Simulation summary

According to rev-vdW-DF2//r2SCAN+rVV10, phenylphosphonic acid adsorbed on amorphous SiO2 with 4.1 OH per nm² (1.45 nm² cell) (remark: not checked against measurements; one patch of a glass that a learned potential made; the slab has a lower form) has a ΔE_ads for the molecularly adsorbed state (negative = stable) of -1.58 eV.

At the RPBE//r2SCAN+rVV10 level, H2 adsorbed on a full inhibitor layer of trimethoxy(propyl)silane (bound by Si(nPr)(OMe)3 → SiC5H13O2* + CH2O* + ½ H2; 2.0 per nm²) on bare W(110) (1.48 nm² cell) (remark: r2SCAN+rVV10 missed its lab check on layers' densities and losses; the reference surface relaxed to a lower form) shows a ΔE_ads for the molecularly adsorbed state (negative = stable) of 0.04 eV.